Calculated properties

PbSnS2 (space group Amm2), +1% biaxial strain in the (001) plane / GW (G0W0 from r²SCAN) (remark: doubtful: the k-points may have missed a band edge, or a crossing of bands) / computed smallest direct gap: 1.544 eV
Ba2SbTaO6 (space group C2/m, no. 12) / SevenNet-0 (machine-learned potential) / volume: 16 Å³ per atom
PbAs2S4 (space group R-3m, no. 166) / LDA / elastic constant C13: 35.54 GPa / elastic constant C33: 65.73 GPa / elastic constant C44: 49.29 GPa / Poisson's ratio (Hill average): 0.222
CrMg3O6 (space group R3, no. 146) / HSE06 / computed band gap: 1.9 eV
Al3Co2Fe (space group I4/mmm, no. 139), ordered I4/mmm structure with 56% unlike-atom pairs / PBEsol / formation energy: -0.6 eV per atom
PtNp (space group Cmcm, no. 63), ε_biax = +2% in the (001) plane / LDA / computed band gap: 0.0 eV
CuNiSrSi (space group R3m, no. 160) / LDA / computed band gap: 0.0 eV
K3SiTe3 (space group C2/m, no. 12) / SevenNet-0 (machine-learned potential) / shear modulus (Hill average): 5.10 GPa / Young's modulus (Hill average): 13.18 GPa / Poisson's ratio (Hill average): 0.293 / longitudinal speed of sound in a polycrystal: 2.333 km/s / transverse speed of sound in a polycrystal: 1.262 km/s / elastic Debye temperature: 123.5 K